Q: What does r²SCAN + SOC give for negative charge carriers (e⁻) in BiTeO4 in #5?
A: The Seebeck coefficient at 300 K (doping 1e+18 per cm³) is -501 μV/K, the Seebeck coefficient at 300 K (doping 1e+19 per cm³) is -307 μV/K, the Seebeck coefficient at 300 K (doping 1e+20 per cm³) is -144 μV/K and the Seebeck coefficient at 300 K (doping 1e+21 per cm³) is -65 μV/K.

Q: What does r²SCAN + SOC give for mobile holes (h⁺) in ScTaS4 in #10 (remark: The undoped crystal's own electrons and holes change the coefficient by 10 μV/K or more up to 10¹⁸ per cm³ at 300 K, up to 10¹⁹ at 600 K and up to 10²⁰ at 900 K, and the second set's often at heavier doping and lower temperature too. Those values, of which some even have their sign reversed, hang on the gap, and on giving electrons and holes the same relaxation time. r2SCAN usually makes a gap too narrow. HSE06 gives these bands a gap of 0.70 eV)?
A: The Seebeck coefficient at 300 K (doping 1e+18 per cm³) is 544 μV/K, the Seebeck coefficient at 300 K (doping 1e+19 per cm³) is 370 μV/K, the Seebeck coefficient at 300 K (doping 1e+20 per cm³) is 178 μV/K and the Seebeck coefficient at 300 K (doping 1e+21 per cm³) is 47 μV/K.

Q: What does HSE06 + SOC give for electrons in Ge3Sb2O9 in P63/m?
A: The Seebeck coefficient at 300 K (doping 1e+18 per cm³) is -582 μV/K, the Seebeck coefficient at 300 K (doping 1e+19 per cm³) is -385 μV/K, the Seebeck coefficient at 300 K (doping 1e+20 per cm³) is -196 μV/K and the Seebeck coefficient at 300 K (doping 1e+21 per cm³) is -50 μV/K.

Q: What does HSE06 + SOC give for negative charge carriers (e⁻) in Ca2ZnF6 in #14?
A: The Seebeck coefficient at 300 K (doping 1e+18 per cm³) is -422 μV/K, the Seebeck coefficient at 300 K (doping 1e+19 per cm³) is -230 μV/K and the Seebeck coefficient at 300 K (doping 1e+20 per cm³) is -77 μV/K.

Q: What does HSE06 + SOC give for negative charge carriers (e⁻) in CaYAlO4 in #107?
A: The Seebeck coefficient at 300 K (doping 1e+18 per cm³) is -425 μV/K, the Seebeck coefficient at 300 K (doping 1e+19 per cm³) is -232 μV/K and the Seebeck coefficient at 300 K (doping 1e+20 per cm³) is -78 μV/K.

Q: What does r²SCAN + SOC give for mobile holes (h⁺) in KP in #19?
A: The Seebeck coefficient at 300 K (doping 1e+18 per cm³) is 571 μV/K, the Seebeck coefficient at 300 K (doping 1e+19 per cm³) is 374 μV/K, the Seebeck coefficient at 300 K (doping 1e+20 per cm³) is 186 μV/K and the Seebeck coefficient at 300 K (doping 1e+21 per cm³) is 62 μV/K.

Task: estimate the r²SCAN + SOC result for negative charge carriers (e⁻) in La2Zr2O5S2 in #139.
Answer: Seebeck coefficient at 300 K (doping 1e+18 per cm³) -489 μV/K, Seebeck coefficient at 300 K (doping 1e+19 per cm³) -291 μV/K, Seebeck coefficient at 300 K (doping 1e+20 per cm³) -100 μV/K and Seebeck coefficient at 300 K (doping 1e+21 per cm³) -37 μV/K

Q: What does r²SCAN + SOC give for negative charge carriers (e⁻) in CaCu2O2 in #141?
A: The Seebeck coefficient at 300 K (doping 1e+18 per cm³) is -322 μV/K, the Seebeck coefficient at 300 K (doping 1e+19 per cm³) is -144 μV/K and the Seebeck coefficient at 300 K (doping 1e+20 per cm³) is -39 μV/K.